crystal; space group; theory; result
Ni3GaC; Pm-3m; r2SCAN; "width of the photon-energy range with indefinite permittivity 0.00 eV; CIELAB chroma C*ab 11; lightness L* 68; color coordinate a* 0.00; b* 11; minimum plasma energy over polarizations 4.06 eV"
ZrPtGa; F-43m; r2SCAN; "width of the photon-energy range with indefinite permittivity 0.00 eV; CIELAB chroma C*ab 11; lightness L* 72; color coordinate a* 0.00; b* -11; minimum plasma energy over polarizations 2.62 eV"
Mg2PdIn2; P4/mmm; r2SCAN+rVV10; "width of the photon-energy range with indefinite permittivity 0.00 eV; CIELAB chroma C*ab 7; lightness L* 94; color coordinate a* -2; b* 7; minimum plasma energy over polarizations 5.66 eV"
NbPdSi; Pnma; r2SCAN+rVV10; "width of the photon-energy range with indefinite permittivity 0.00 eV; CIELAB chroma C*ab 3; lightness L* 78; color coordinate a* -2; b* 2; minimum plasma energy over polarizations 2.72 eV"
Li4ZrPt3Au2; P4/mmm; r2SCAN; "width of the photon-energy range with indefinite permittivity 0.00 eV; CIELAB chroma C*ab 5; lightness L* 81; color coordinate a* 0.00; b* 5; minimum plasma energy over polarizations 5.04 eV"
Sc2Fe3Si5; P4/mnc; r2SCAN; "width of the photon-energy range with indefinite permittivity 0.00 eV; CIELAB chroma C*ab 1; lightness L* 74; color coordinate a* 1; b* 0.00; minimum plasma energy over polarizations 1.09 eV"
MgPtAl; F-43m; r2SCAN; "width of the photon-energy range with indefinite permittivity 0.00 eV; CIELAB chroma C*ab 8; lightness L* 90; color coordinate a* 3; b* 7; minimum plasma energy over polarizations 7.36 eV"
alpha-MoSi2; -; r2SCAN; "width of the photon-energy range with indefinite permittivity 0.00 eV; CIELAB chroma C*ab 6; lightness L* 74; color coordinate a* 0.00; b* -6; minimum plasma energy over polarizations 2.14 eV"
CaSiBr; P-3m1; r2SCAN+rVV10; "width of the photon-energy range with indefinite permittivity 0.00 eV; CIELAB chroma C*ab 11; lightness L* 60; color coordinate a* 1; b* -11; solar absorptivity of a planar surface 71 %"
Mg3PdZn3Al2; P-62m; r2SCAN; "width of the photon-energy range with indefinite permittivity 0.00 eV; CIELAB chroma C*ab 2; lightness L* 89; color coordinate a* 1; b* 1; minimum plasma energy over polarizations 5.47 eV"
Ca5Ga3; I4/mcm; r2SCAN; "width of the photon-energy range with indefinite permittivity 0.00 eV; CIELAB chroma C*ab 5; lightness L* 82; color coordinate a* -5; b* -3; minimum plasma energy over polarizations 2.27 eV"
Cs2In3; I4/mmm; r2SCAN; "width of the photon-energy range with indefinite permittivity 0.00 eV; CIELAB chroma C*ab 3; lightness L* 79; color coordinate a* -2; b* 2; solar absorptivity of a planar surface 49 %"